Computed values

Compound; System; Theory; Remark; QTAIM charge of Zn [e]; V_B(Zn) [Å3]; Zn magmom [Bohr magnetons]; Nearest-neighbor distance of Zn [Å]
Zn-for-Ti substitution in amorphous Ru50Ti50; averaged over the different sites; DFT (r2SCAN); a learned potential made the glass; -0.09; 13.2; 0; 2.56